{"formula": "BHBr2 adsorbed on Mo(110)", "xc": "rev-vdW-DF2", "remark": "this method missed its lab check on binding energies; some starts fell apart, so it may be short-lived", "harmonic-oscillator adsorption free energy at 10 Pa, 200 °C [eV]": -1.49, "harmonic-oscillator adsorption free energy at 10 Pa, 300 °C [eV]": -1.22, "harmonic-oscillator adsorption free energy at 10 Pa, 400 °C [eV]": -0.96}
{"formula": "chd adsorbed on Ru(10-11)", "case": "chd: 1,3-cyclohexadiene", "xc": "r2SCAN+rVV10//rev-vdW-DF2", "remark": "the same calculation in rev-vdW-DF2 missed its lab check on binding energies; some starts fell apart, so it may be short-lived", "harmonic-oscillator adsorption free energy at 10 Pa, 200 °C [eV]": -1.84, "harmonic-oscillator adsorption free energy at 10 Pa, 300 °C [eV]": -1.55, "harmonic-oscillator adsorption free energy at 10 Pa, 400 °C [eV]": -1.26}